Calculated properties

With DD-PBE0 on HSE06 geometries, we obtain for a complex of Hf substituting for Al and Hf substituting for Al in corundum (Al$_2$O$_3$) (charge -1, spin 1/2, about Ci symmetry, nucleus: O with 2 Al at 1.74 to 1.83 Å and 2 Hf at 2.09 to 2.11 Å, 2.09 Å from the atom with the most spin, mean of 2 alike) a ¹⁷O hyperfine coupling (A$_{xx}$ + A$_{yy}$ + A$_{zz}$)/3 of 0.10 MHz, a uniaxial hyperfine constant b of the oxygen-17 nucleus (A∥ = a + 2b) of -3.87 MHz, a ¹⁷O C$_Q$ of -2.15 MHz and a ∫(ρ↑ − ρ↓) dV over the atom's Voronoi cell of 0.055 electrons.
Calculations on a complex of La substituting for Hf and Nb substituting for Hf in monoclinic HfO$_2$ [P2$_1$/c, #14] (charge +2, spin 1, about C1 symmetry, nucleus: O with 2 Hf at 2.04 to 2.09 Å, 1 O at 2.09 Å and 1 La at 2.35 Å, 6.05 Å from the atom with the most spin) with HSE06 yield a ¹⁷O hyperfine coupling (A$_{xx}$ + A$_{yy}$ + A$_{zz}$)/3 of -29.4 MHz, a uniaxial hyperfine constant b of the oxygen-17 nucleus (A∥ = a + 2b) of -38.3 MHz, a ¹⁷O C$_Q$ of -7.59 MHz, an asymmetry parameter η of 0.33, a ∫(ρ↑ − ρ↓) dV over the atom's Voronoi cell of 0.460 electrons and a site-projected net spin of s character (PAW sphere) of 0.010 electrons.
With r2SCAN on HSE06 geometries, we obtain for a complex of Y substituting for Hf and a H interstitial defect in HfO$_4$Zr [Pc, #7] (polar orthorhombic phase, Hf and Zr in alternate (001) planes, charge -1, spin 1/2, about C1 symmetry, nucleus: O with 1 Hf at 2.10 Å, 2 Zr at 2.13 to 2.20 Å and 1 Y at 2.38 Å, 2.2 Å from the atom with the most spin) (remark: this charge is never the stable one; in a test radical the isotropic part was over 25% off the all-electron value) a ¹⁷O hyperfine coupling (A$_{xx}$ + A$_{yy}$ + A$_{zz}$)/3 of -13.3 MHz and a uniaxial hyperfine constant b of the oxygen-17 nucleus (A∥ = a + 2b) of -5.63 MHz.
With DD-PBE0 on HSE06 geometries, we obtain for Si substituting for Y in C-type O$_3$Y$_2$ (charge +2, spin 1/2, on the Y site with 6 O at a mean 2.28 Å, about C1 symmetry, nucleus: O with 4 Y at 2.21 to 2.37 Å, 2.67 Å from the atom with the most spin) a ¹⁷O hyperfine coupling (A$_{xx}$ + A$_{yy}$ + A$_{zz}$)/3 of -17.1 MHz, a uniaxial hyperfine constant b of the oxygen-17 nucleus (A∥ = a + 2b) of -13.9 MHz, a ¹⁷O C$_Q$ of -1.06 MHz and a ∫(ρ↑ − ρ↓) dV over the atom's Voronoi cell of 0.079 electrons.
With r2SCAN on HSE06 geometries, we obtain for a complex of N substituting for O and Y substituting for Zr in monoclinic O$_2$Zr [P2$_1$/c, #14] (charge -1, spin 1/2, on the O site with 4 Zr at a mean 2.21 Å, about C1 symmetry, nucleus: O with 4 Zr at 2.14 to 2.34 Å, 2.62 Å from the atom with the most spin) (remark: this charge is never the stable one; in a test radical the isotropic part was over 25% off the all-electron value) a ¹⁷O hyperfine coupling (A$_{xx}$ + A$_{yy}$ + A$_{zz}$)/3 of -14.4 MHz and a uniaxial hyperfine constant b of the oxygen-17 nucleus (A∥ = a + 2b) of -6.03 MHz.
With r2SCAN on HSE06 geometries, we obtain for a complex of Al substituting for Si and an O-on-N antisite defect in N$_2$OSi$_2$ [Cmc2$_1$, #36] (charge +1, spin 1/2, about C1 symmetry, nucleus: O with 2 Si at 1.61 to 1.64 Å, 2.72 Å from the atom with the most spin) (remark: in a test radical the isotropic part was over 25% off the all-electron value) a ¹⁷O hyperfine coupling (A$_{xx}$ + A$_{yy}$ + A$_{zz}$)/3 of -4.34 MHz and a uniaxial hyperfine constant b of the oxygen-17 nucleus (A∥ = a + 2b) of -5.94 MHz.
Calculations on K on Ga's site in β-Ga2O3 [C2/m] (charge +2, spin 2, on the Ga site with 4 O at a mean 1.84 Å, about C1 symmetry, nucleus: O with 3 Ga at 1.86 to 2.01 Å, 5.29 Å from the atom with the most spin) with DD-PBE0 on HSE06 geometries (remark: a lower, rearranged state exists; the ground state is unsure) yield a ¹⁷O hyperfine coupling (A$_{xx}$ + A$_{yy}$ + A$_{zz}$)/3 of -12.3 MHz, a uniaxial hyperfine constant b of the oxygen-17 nucleus (A∥ = a + 2b) of -14.9 MHz, a ¹⁷O C$_Q$ of 3.01 MHz and a ∫(ρ↑ − ρ↓) dV over the atom's Voronoi cell of 0.355 electrons.
Calculations on Co on Ge's site in rutile GeO2 [P42/mnm] (charge -2, spin 3/2, about D2h symmetry, nucleus: O with 3 Ge at 1.87 to 1.90 Å, 4.46 Å from the atom with the most spin, mean of 8 alike) with r2SCAN on HSE06 geometries (remark: in a test radical the isotropic part was over 25% off the all-electron value) yield a ¹⁷O hyperfine coupling (A$_{xx}$ + A$_{yy}$ + A$_{zz}$)/3 of -0.73 MHz and a uniaxial hyperfine constant b of the oxygen-17 nucleus (A∥ = a + 2b) of -0.24 MHz.
With HSE06, we obtain for Co substituting for Hf in HfO$_4$Si [I4$_1$/amd, #141] (charge -2, spin 3/2, about Cs symmetry, nucleus: O with 1 Si at 1.60 Å, 1 Co at 2.05 Å and 1 Hf at 2.16 Å, 2.05 Å from the atom with the most spin) a ¹⁷O hyperfine coupling (A$_{xx}$ + A$_{yy}$ + A$_{zz}$)/3 of -16.4 MHz, a uniaxial hyperfine constant b of the oxygen-17 nucleus (A∥ = a + 2b) of -2.19 MHz, a ∫(ρ↑ − ρ↓) dV over the atom's Voronoi cell of 0.030 electrons, a site-projected net spin of s character (PAW sphere) of 0.005 electrons and an atomic p spin population ρ$_p$ (PAW sphere) of 0.021 electrons.
With HSE06, we obtain for B on Mg's site next to B on Mg's site in MgO [Fm-3m] (charge +1, spin 1/2, about C2 symmetry, nucleus: O with 1 B at 1.49 Å and 5 Mg at 2.10 to 2.38 Å, 1.49 Å from the atom with the most spin, mean of 2 alike) (remark: this charge is never the stable one) a ¹⁷O hyperfine coupling (A$_{xx}$ + A$_{yy}$ + A$_{zz}$)/3 of -22.5 MHz, a uniaxial hyperfine constant b of the oxygen-17 nucleus (A∥ = a + 2b) of -9.66 MHz, a ¹⁷O C$_Q$ of -4.45 MHz, an asymmetry parameter η of 0.28, a ∫(ρ↑ − ρ↓) dV over the atom's Voronoi cell of 0.054 electrons and a site-projected net spin of s character (PAW sphere) of 0.003 electrons.